r2SCAN meta-GGA gives La1 Sn1 Tl2 (P4/mmm) a computed E<sub>gap</sub> of 0.0 eV.
r2SCAN meta-GGA gives Sr2NiPtN (P4/mmm) a computed E<sub>gap</sub> of 0.0 eV.
GW (G0W0 from r²SCAN) gives Mg2CdSeS2 (Cmc21) a computed E<sub>gap</sub> of 4.1 eV.
HSE06 hybrid DFT predicts that Ba<sub>3</sub>P<sub>2</sub>S<sub>8</sub> (barium tetrathiophosphate) (P2<sub>1</sub>/c) has a computed E<sub>gap</sub> of 3.2 eV.
HSE06 hybrid DFT gives Fe3GaB (C2/m) a computed E<sub>gap</sub> of 0.0 eV.
HSE06 hybrid DFT predicts that Li2 P2 Rb2 S6 (C2/m) has a computed E<sub>gap</sub> of 3.5 eV.
HSE06 hybrid DFT gives C1 Ca2 Os2 Si2 (C2/m) a computed E<sub>gap</sub> of 0.0 eV.
HSE06 hybrid DFT gives Ag1 Cl3 K1 Tl1 (P2<sub>1</sub>/m) a computed E<sub>gap</sub> of 3.5 eV.
HSE06 hybrid DFT predicts that RbK3Pa2Se6 (C2/m) has a computed E<sub>gap</sub> of 2.2 eV.
HSE06 hybrid DFT predicts that Ag4 F7 Pd1 (P1) has a computed E<sub>gap</sub> of 1.4 eV.
r²SCAN+U gives Cu3 Nb1 O8 Ta1 (P1) a computed E<sub>gap</sub> of 1.9 eV.
HSE06 hybrid DFT predicts that Al1 Ba1 Ga1 Te4 (P4/nbm) has a computed E<sub>gap</sub> of 1.7 eV.
HSE06 hybrid DFT gives In3AsSe6 (P-1) a computed E<sub>gap</sub> of 1.4 eV.
HSE06 hybrid DFT predicts that Mg30 Ni1 O32 Zn1 (P4/mmm) has a computed E<sub>gap</sub> of 5.7 eV.
HSE06 hybrid DFT gives La2AlRhO6 (Fm-3m) a computed E<sub>gap</sub> of 3.2 eV.
HSE06 hybrid DFT predicts that Li2VI4 (Cmmm) has a computed E<sub>gap</sub> of 3.8 eV.